DFT results

We ran PW91 on Hf₄ZrN₅ [R-3m, No. 166] (at a pressure of 10 GPa) and found that its density of states within about 0.2 eV of the Fermi level is 0.308 states/eV per atom.

We ran DFT-LDA on ZrMoCS [P-6m2, No. 187] (+1% isotropic strain within the (0001) plane) and found that its density of states within about 0.4 eV of the Fermi level is 0.524 states/eV per atom.

We ran revTPSS on Zr2CSn MAX phase [P63/mmc] (-1.5% biaxial strain in the (0001) plane) and found that its calculated band gap is 0.00 eV.

We ran r2SCAN meta-GGA on Ni₇Al₂Pb₂ [P-6m2, No. 187] (remark: doubtful: it includes the strain energy of another functional's geometry) and found that its formation energy is -0.05 eV per atom.